{"compound": "silver aluminum selenide (AgAlSe2)", "space_group": "P3m1", "system": "(11-20) slab, 3.7 Å slab", "method": "optB88-vdW", "remark": "doubtful: it includes the strain energy of another functional's geometry", "E_surf [J/m^2]": 0.2}
{"compound": "MgCd4S3Te2", "space_group": "I-4m2", "system": "(100) surface, 4.3 Å film", "method": "AM05", "remark": "doubtful: it includes the strain energy of another functional's geometry", "E_surf [J/m^2]": 0.3}
{"compound": "polonium (Po)", "space_group": "Pm-3m", "system": "(3 1 1) slab, 5.0 Å slab", "method": "PBEsol", "E_surf [J/m^2]": 0.4}
{"compound": "Hf3Al2", "space_group": "P4_2/mnm", "system": "(1 0 0) slab, 3.7 Å slab", "method": "HSE06", "remark": "doubtful: it includes the strain energy of another functional's geometry", "E_surf [J/m^2]": 2.2}
{"compound": "CeY3S6", "space_group": "P21/m", "system": "(010) surface, 3.9 Å film", "method": "MACE-MPA-0 (machine-learned potential)", "E_surf [J/m^2]": 0.4}
{"compound": "Zr2AlSi2", "space_group": "Immm", "system": "(1 0 0) slab, 5.8 Å slab", "method": "HSE06", "remark": "doubtful: it includes the strain energy of another functional's geometry", "E_surf [J/m^2]": 2.0}
{"compound": "FePdNi4", "space_group": "C2/m", "system": "(1 1 0) slab, 6.4 Å slab", "method": "LDA", "remark": "doubtful: it includes the strain energy of another functional's geometry", "E_surf [J/m^2]": 3.1}
{"compound": "Ca4Ir", "space_group": "I4_1/amd", "system": "(0 0 1) slab, 4.0 Å slab", "method": "PET-MAD-S 1.6 (machine-learned potential)", "E_surf [J/m^2]": 0.5}
{"compound": "La2AsSe", "space_group": "P4/mmm", "system": "(1 1 0) slab, 15.2 Å slab", "method": "HSE06", "remark": "doubtful: it includes the strain energy of another functional's geometry", "E_surf [J/m^2]": 0.6}
{"compound": "Zr3Zn4In2", "space_group": "C2/m", "system": "(0 1 0) slab, 4.4 Å slab", "method": "r2SCAN", "E_surf [J/m^2]": 1.4}
{"compound": "PdCu2Sn2", "space_group": "P-6m2", "system": "(11-20) slab, 6.6 Å slab", "method": "r2SCAN+SOC", "E_surf [J/m^2]": 0.8}
{"compound": "RuAsSe", "space_group": "P21", "system": "(001) surface, 8.5 Å film", "method": "PBEsol", "E_surf [J/m^2]": 1.1}
{"compound": "Y2Cu2Ga", "space_group": "Immm", "system": "(1 0 0) slab, 8.2 Å slab", "method": "r2SCAN", "E_surf [J/m^2]": 1.3}
{"compound": "Mg2ZnN2", "space_group": "C2/m", "system": "(1 0 0) slab, 4.6 Å slab", "method": "r2SCAN+D3(BJ)-ATM", "E_surf [J/m^2]": 1.8}
{"compound": "PbCO2Cl", "space_group": "C2/m", "system": "(1 1 0) slab, 12.4 Å slab", "method": "PBEsol", "E_surf [J/m^2]": 0.2}
{"compound": "ordered Cd0.4Zn0.6S", "space_group": "C2", "system": "(1 0 0) slab, 8.8 Å slab", "method": "PBEsol+D3(BJ)", "remark": "doubtful: it includes the strain energy of another functional's geometry", "E_surf [J/m^2]": 1.2}
{"compound": "Ba4GeBr4", "space_group": "C2/m", "system": "(1 1 0) slab, 13.5 Å slab", "method": "PET-MAD-S 1.6 (machine-learned potential)", "E_surf [J/m^2]": 0.5}
{"compound": "TiTa2", "space_group": "I4/mmm", "system": "(1 1 0) slab, 9.3 Å slab", "method": "PBEsol+SOC", "E_surf [J/m^2]": 2.3}
{"compound": "ordered Mg0.5Zn0.5Hf0.5Zr0.5", "space_group": "P4mm", "system": "(1 1 0) slab, 8.7 Å slab", "method": "PBEsol", "E_surf [J/m^2]": 1.6}
{"compound": "Y3IrPd2Al3", "space_group": "P-62m", "system": "(10-10) slab, 12.1 Å slab", "method": "PBEsol", "E_surf [J/m^2]": 1.5}
{"compound": "monoclinic GeO2", "space_group": "P21/c", "system": "(001) surface, 4.4 Å film", "method": "rigid-ion Morse (force field)", "E_surf [J/m^2]": 2.2}
{"compound": "HfZr2Zn3", "space_group": "P4/mmm", "system": "(1 0 1) slab, 12.4 Å slab", "method": "mBEEF", "remark": "doubtful: it includes the strain energy of another functional's geometry", "E_surf [J/m^2]": 1.9}
{"compound": "PtTe5", "space_group": "P2/m", "system": "(1 0 0) slab, 20.4 Å slab", "method": "LDA", "remark": "doubtful: it includes the strain energy of another functional's geometry", "E_surf [J/m^2]": 0.4}
{"compound": "ordered InAs0.6Sb0.4", "space_group": "C2/m", "system": "(1 0 0) slab, 9.3 Å slab", "method": "r2SCAN", "remark": "doubtful: it includes the strain energy of another functional's geometry", "E_surf [J/m^2]": 0.5}